DFT results

Q: What does optB88-vdW//rev-vdW-DF2 give for the loss of one H atom from adsorbed CCHCCHCHO to the Ru(0001) surface, leaving CCHCCHCO* and H* (remark: not checked against measurements)?
A: The reaction energy at infinite separation of the adsorbed species is -0.26 eV.

Task: estimate the rev-vdW-DF2 result for the reaction MoCp(CO)2(NO)* → Mo(CO)2(NO)* + (Cp)* on Mo(110) (remark: this method puts whole depositions too far uphill).
Answer: reaction energy at infinite separation of the adsorbed species 0.20 eV

Task: estimate the optB88-vdW//r²SCAN+rVV10 result for the reaction BuCCH → C6H9* + H* (by C-H scission, opening one of the surface's Si-O bonds; BuCCH = 1-hexyne) on methyl-terminated amorphous SiO2 with residual OH (2.8 Si-CH3 and 1.4 OH per nm²), a model of SiOCH (1.45 nm² surface unit cell) (remark: not checked against measurements; one patch of a glass that a learned potential made; the slab may have a lower form).
Answer: reaction energy to the adsorbed products relative to the separated reactants (annealed surface) -0.54 eV

Task: estimate the rev-vdW-DF2//r²SCAN+rVV10 result for the reaction MeSH → CH3S* + H* (by C-H scission, with the H going to the surface's N; MeSH = methanethiol) on bare TiN(100) (1.16 nm² cell) (remark: not checked against measurements).
Answer: reaction energy before product desorption, relative to the separated reactants 0.35 eV